DFT (r2SCAN) gives C at the coincidence interface of Cu(111) with Ta-terminated WC-type TaN(0001) (substituting on the most open Cu site, one solute atom per 0.66 nm², matched at 4:3 surface cells, rotated by 30°, TaN strained by -0.6% and -0.6%) (remark: not checked against measurements; an idealized interface, with no sites tried inside the TaN; the two sides sheared, so it depends on the coverage; the solute relaxes over 1 Å off that site) a solute segregation energy, referenced to an interstitial site in bulk Cu (negative values favour segregation) of -1.40 eV.

rev-vdW-DF2 gives O at the coherent interface of Cu(111) with two sheets of h-BN (one solute atom per 0.66 nm², matched at 1:1 surface cells, rotated by 0°, BN strained by 0.7% and 0.7%) (remark: not checked against measurements; an idealized interface, with no sites tried inside the BN) a min E_seg vs. interstitial solute in bulk Cu (E_seg < 0: segregation favored) of -1.84 eV.